Calculated properties

At the HSE06 level, the (10-10) surface of hexagonal HfNi3Ge2 [P63/mmc, no. 194] (d_slab = 7.0 Å) (remark: doubtful: it includes the strain energy of another functional's geometry) shows a surface energy per unit area of 1.8 J/m².

At the PBEsol level, the (11-20) surface of AgSn2Sb [R-3m] (8.4 Å film) shows a surface energy per unit area of 0.5 J/m².

At the r²SCAN level, the (100) surface of tetragonal SrScAs [P4/nmm, no. 129] (d_slab = 10.6 Å) shows a surface energy per unit area of 0.8 J/m².

As measured, Au (Fm-3m) has a mean surface energy of 1.37 J/m². At the PET-MAD-S 1.6 (machine-learned potential) level, the (0001) surface of Au [R-3m] (4.8 Å film) shows a surface energy per unit area of 0.8 J/m².

According to HSE12s, the (110) surface of CoNi2Cu [P4/mmm] (5.2 Å film) (remark: doubtful: it includes the strain energy of another functional's geometry) has a surface energy per unit area of 0.8 J/m².

At the HSE06 level, the (100) surface of tetragonal SrCa2Pd2 [P4/mbm, no. 127] (d_slab = 3.9 Å) (remark: doubtful: it includes the strain energy of another functional's geometry) shows a surface energy per unit area of 0.6 J/m².

At the MACE-MPA-0 (machine-learned potential) level, the (110) surface of orthorhombic Ce2Ru2Al [Cmce, no. 64] (d_slab = 10.1 Å) (remark: doubtful: the cells may differ in a second way, such as a distortion that only some of them made, so their differences needn't come from the stated change) shows a surface energy per unit area of 1.2 J/m².

According to PBEsol, the (100) surface of monoclinic TlSbF6 [C2/m, no. 12] (d_slab = 3.8 Å) has a surface energy per unit area of 0.1 J/m².

At the SevenNet-l3i5 (machine-learned potential) level, the (110) surface of orthorhombic CaNiGa2 [Cmcm, no. 63] (d_slab = 3.7 Å) shows a surface energy per unit area of 0.8 J/m².

At the r2SCAN+SOC level, the (001) surface of orthorhombic La3Pt3P2 [Cmcm, no. 63] (d_slab = 7.7 Å) (remark: doubtful: it includes the strain energy of another functional's geometry) shows a surface energy per unit area of 1.2 J/m².

According to PBEsol, the (10-10) surface of trigonal RhCo [P-3m1, no. 164] (d_slab = 4.5 Å) has a surface energy per unit area of 2.7 J/m².

At the r²SCAN level, the (110) surface of tetragonal NbIr4Al5 [P4/mmm, no. 123] (d_slab = 8.4 Å) shows a surface energy per unit area of 2.1 J/m².

At the r2SCAN+SOC level, the (110) surface of tetragonal Pt5Au [P4/mmm, no. 123] (d_slab = 9.9 Å) (remark: doubtful: it includes the strain energy of another functional's geometry) shows a surface energy per unit area of 1.9 J/m².

According to PET-MAD-S 1.6 (machine-learned potential), the (110) surface of zinc-blende BP (d_slab = 9.6 Å) has a surface energy per unit area of 2.1 J/m².

At the PBEsol level, the (11-20) surface of hexagonal Ti4SnBiN2 [P-6m2, no. 187] (d_slab = 6.4 Å) shows a surface energy per unit area of 1.5 J/m².

According to HSE03, the (110) surface of tetragonal Y4Au5In [P4/mmm, no. 123] (d_slab = 10.0 Å) (remark: doubtful: it includes the strain energy of another functional's geometry) has a surface energy per unit area of 0.9 J/m².

According to r2SCAN+rVV10, the (100) surface of tetragonal Fe8Zn [I4/mmm, no. 139] (d_slab = 8.4 Å) (remark: doubtful: it includes the strain energy of another functional's geometry) has a surface energy per unit area of 2.8 J/m².

According to HSEsol, the (0001) surface of Ti3AsSe3 [P63/m] (8.8 Å film) (remark: doubtful: it includes the strain energy of another functional's geometry) has a surface energy per unit area of 1.1 J/m².

At the PBEsol level, the (11-20) surface of trigonal CoPdCuSn [P3m1, no. 156] (d_slab = 3.9 Å) shows a surface energy per unit area of 1.3 J/m².

At the PBEsol level, the (010) surface of La4Br5Cl [C2/m] (8.0 Å film) shows a surface energy per unit area of 0.6 J/m².

According to r²SCAN, the (110) surface of B2PAs [I-42d] (9.8 Å film) has a surface energy per unit area of 1.8 J/m².

At the optB88-vdW level, the (110) surface of cubic YAuAgAl [F-43m, no. 216] (d_slab = 7.1 Å) (remark: doubtful: it includes the strain energy of another functional's geometry) shows a surface energy per unit area of 1.3 J/m².

At the r²SCAN level, the (110) surface of tetragonal IrCoGe2 [P4/mmm, no. 123] (d_slab = 6.2 Å) (remark: doubtful: it includes the strain energy of another functional's geometry) shows a surface energy per unit area of 0.7 J/m².

According to PET-MAD-S 1.6 (machine-learned potential), the (100) surface of tetragonal CaRuCuSi2 [I-4m2, no. 119] (d_slab = 9.9 Å) has a surface energy per unit area of 1.5 J/m².